DFT results

1. CsRbMgH4 (Cmcm): PET-OMat-S (machine-learned potential) volume 19.1 Å³/atom
2. CdZrN2 (I41/amd): WC volume 12.8 Å³/atom
3. W3Si2 (P4/mbm, No. 127), -2% biaxial strain in the (001) plane: PET-OMat-S (machine-learned potential) volume 14.4 Å³/atom
4. Rh2ZnSe4 (C2/m, No. 12): SevenNet-l3i5 (machine-learned potential) volume 20.0 Å³/atom